Simulation summary

[PBEsol] BaSrV2O6 (P-6m2), spins ferromagnetic: lattice constant a = 5.652 Å, c-axis lattice parameter = 4.658 Å, calculated density = 5.448 g cm⁻³, avg. NN distance rNN = 2.105 Å
[PBEsol] Co2NiCu (Pmm2), (001) biaxial strain, ε = -3.6%: lattice constant a = 2.372 Å, b-axis lattice constant = 3.913 Å, c-axis lattice parameter = 4.407 Å, calculated density = 9.746 g cm⁻³, avg. NN distance rNN = 2.372 Å, shortest center-to-vertex distance in the Ni coordination polyhedron = 2.372 Å
[PBEsol] PbSn4Te5 (I4/mmm): lattice constant a = 4.473 Å, c-axis lattice parameter = 31.59 Å, calculated density = 6.935 g cm⁻³, avg. NN distance rNN = 3.140 Å, shortest center-to-vertex distance in the Sn coordination polyhedron = 3.127 Å, distance from tin to the furthest atom in its first coordination sphere = 3.168 Å
[r²SCAN] BaYCu2O5 (P4/mmm), (001) biaxial strain, ε = -2.25%: lattice constant a = 3.775 Å, c-axis lattice parameter = 7.619 Å, calculated density = 6.627 g cm⁻³, avg. NN distance rNN = 2.065 Å, shortest center-to-vertex distance in the Cu coordination polyhedron = 1.920 Å, distance from copper to the furthest atom in its first coordination sphere = 2.034 Å
[rev-vdW-DF2] MoSTe (P3m1): lattice constant a = 3.357 Å, c-axis lattice parameter = 26.43 Å, calculated density = 6.583 g cm⁻³, avg. NN distance rNN = 2.556 Å, shortest center-to-vertex distance in the S coordination polyhedron = 2.429 Å, distance from sulfur to the furthest atom in its first coordination sphere = 2.454 Å
[PBEsol] NaLi2F3 (Immm), at 6 GPa: lattice constant a = 2.868 Å, b-axis lattice constant = 4.226 Å, c-axis lattice parameter = 8.766 Å, calculated density = 2.934 g cm⁻³, avg. NN distance rNN = 1.970 Å, shortest center-to-vertex distance in the Na coordination polyhedron = 2.113 Å
[PBEsol] RuPtPdNi (Pmmm): lattice constant a = 3.762 Å, b-axis lattice constant = 3.765 Å, c-axis lattice parameter = 3.778 Å, calculated density = 14.31 g cm⁻³, avg. NN distance rNN = 2.661 Å, shortest center-to-vertex distance in the Pt coordination polyhedron = 2.661 Å
[PBE+D3(BJ)] Zr2Br5Cl3 (P1), (010) biaxial strain, ε = -1.2%: lattice constant a = 6.292 Å, b-axis lattice constant = 6.523 Å, c-axis lattice parameter = 7.669 Å, calculated density = 3.782 g cm⁻³, avg. NN distance rNN = 2.487 Å, shortest center-to-vertex distance in the Cl coordination polyhedron = 2.331 Å